compound, space group, functional, result, expt.
Na2S, P3m1, r2SCAN, density 1.90 g/cm³; energy above competing phases 35 meV/atom; cohesive energy 2.94 eV/atom, "Na2S (Fm-3m): cohesive energy = 2.94 eV per atom (heats of formation); Na2S (fluorite, Fm-3m): density = 1.86 g/cm³ (pycnometric)"
LiZnBO3, Cc, r2SCAN, density 3.80 g/cm³; cohesive energy 5.22 eV/atom, -